Simulation summary

At the one-shot HSE06 on r2SCAN+rVV10 orbitals and geometries level, an unsupported (112) nanosheet comprising 8 cationic layers of t-HfO$_{2}$ (P42/nmc) (Miller indices referred to a 3.6 × 3.6 × 5.2 Å cell, clean surface) (remark: not checked against measurements; it may have no barrier to the lower form; only metastable; the k-mesh can miss a band edge) shows an ionisation energy (face with the higher vacuum level) of 6.36 eV, an ionisation energy (face with the lower vacuum level) of 6.33 eV, an electron affinity (face with the higher vacuum level) of 1.27 eV, an electron affinity (face with the lower vacuum level) of 1.25 eV and a calculated band gap (counting any surface states) of 5.1 eV. At the r2SCAN+rVV10 level, an M-phase (P21/c) Hf$_{0.5}$Zr$_{0.5}$O$_{2}$ (111) film with 5 layers of metal ions and vacuum on both sides (alternating Hf/Zr planes, 1 extra O in peroxide form per face per 49 Å² cell) (remark: not checked against measurements; the k-mesh can miss a band edge) shows an ionisation energy (face with the higher vacuum level) of 6.64 eV, an ionisation energy (face with the lower vacuum level) of 6.56 eV, an electron affinity (face with the higher vacuum level) of 3.16 eV, an electron affinity (face with the lower vacuum level) of 3.07 eV and a calculated band gap (counting any surface states) of 3.5 eV. At the HSE06 on r2SCAN+rVV10 geometries level, an unsupported 6-cation-layer (001) slab cleaved from ferroelectric o-ZrO$_{2}$ (Pca21) (3 adsorbed H$_{2}$O per face in a 27 Å² cell, negative face given 1 H⁺ taken from the positive face, polar direction c) (remark: this method missed its lab check; some molecules are loosely bound and turn easily; sensitive to the arrangement of H; the k-mesh can miss a band edge) shows an ionisation energy (from the bulk band edge, polarization's positive face) of 7.14 eV and an ionisation energy (from the bulk band edge, polarization's negative face) of 6.13 eV.